Compound; Case; Theory; Remark; Result
HCOOH(ads) → HCOO(ads) + H(ads) on Ru(0001) with 0.6 nm⁻² of preadsorbed para-cymene; 1.59 nm² cell, cymene: p-cymene; r2SCAN+rVV10//rev-vdW-DF2; the same calculation in rev-vdW-DF2 missed its lab check on clean surfaces' barriers; "intrinsic activation energy of the surface step, from the adsorbed reactant 0.26 eV; E_TS − E(separately adsorbed products) 1.49 eV"
the reaction Ir(C2H4)2(Cp)* → Ir(cyclo[CCHCHCHCH])(C2H4)2* + H* on Ir(111) precovered with 5.6 NH per nm²; 1.61 nm² cell; r2SCAN+rVV10//rev-vdW-DF2; "the same calculation in rev-vdW-DF2 missed its lab check on clean surfaces' barriers; the layer rearranges into a lower form than its reference; counts from the reactant's rearranged layer; the search may have missed a lower arrangement of the layer"; intrinsic activation energy of the surface step, from the adsorbed reactant 0.51 eV